Calculated properties

Calculations on the (11-20) face of ordered Hf0.5Zr0.5N (space group #194) (4.8 Å film) with r²SCAN yield a density of states within about 0.2 eV of the Fermi level of 0.404 states/eV per atom. Calculations on the (0001) face of AgAl (space group #176) (9.4 Å film) with LDA yield a density of states within about 0.2 eV of the Fermi level of 0.296 states/eV per atom. Calculations on a neutral V_N center (next to 2 Al, 1 Ga and 3 Sc) in ordered Sc0.5Ga0.25Al0.25N (space group #12) (32-atom cell, from the pure elements) with r²SCAN yield a defect formation energy of 4.16 eV. Calculations on CoCu3 (space group #187) with AM05 yield a net moment of 0.37 μB per atom. Calculations on the (11-20) face of Pt3Ag (space group #166) (4.1 Å film) with v2-sregTM yield a work function of 5.01 eV. Calculations on the (11-20) face of RbGeO6I (space group #149) (10.1 Å film) with MGGAC yield a calculated band gap of 2.08 eV. Calculations on the (110) face of PdAg4Zn5 (space group #123) (8.8 Å film) with HSE06 yield a density of states within about 0.2 eV of the Fermi level of 0.277 states/eV per atom. With HSE12, we obtain for the (110) face of La2ZnIn (space group #123) (10.6 Å film) (remark: doubtful: the cells may differ in a second way, such as a distortion that only some of them made, so their differences needn't come from the stated change) a density of states within about 0.2 eV of the Fermi level of 0.553 states/eV per atom.